{"compound": "Na4Ag3Al10Si4", "space_group": "I4/mmm", "method": "DFT (r2SCAN)", "shear modulus [GPa]": 28, "Young's modulus [GPa]": 73}
{"compound": "OsMn3W2", "space_group": "P63/mmc", "method": "DFT (r2SCAN)", "shear modulus [GPa]": 133, "Young's modulus [GPa]": 331}